{"formula": "the reaction CH3C(C)CCH2* → CH3C(C)CCH* + H* on Ru(0001)", "xc": "rev-vdW-DF2", "breaking C-H bond distance at the TS [Å]": 1.52, "absolute value of the transition-state imaginary frequency, frozen slab [cm⁻¹]": 826, "net adsorbate charge at the transition state from Bader analysis [e]": -0.89, "zero-point energy contribution to the forward activation barrier [eV]": -0.14}